{"compound": "Cl2 H1 La2 N1", "space_group": "#72", "method": "hybrid DFT (HSE06)", "calculated electronic band gap [eV]": 4.1}
{"compound": "Au1 Dy1 Ge1 (0001)", "space_group": "#186", "method": "RPA, on RPBE's structures", "CO adsorption energy E_ads calculated within the random-phase approximation (RPA) [eV]": -2.58}